DFT results

- magnesium sulphide in P63mc, neutral native magnesium interstitial (Mg_{i}), 64-atom cell: r²SCAN net spin moment of the cell 0.000 μB, largest spin moment on one atom 0.000 μB
- SiGe in R3m, Ga substituting for Si (next to 1 Ge and 3 Si), under +0.5% of biaxial strain in the (0001) plane ({111} on the underlying cubic axes), 1 in 16: GGA-PBEsol (remark: doubtful) substitution energy 0.26 eV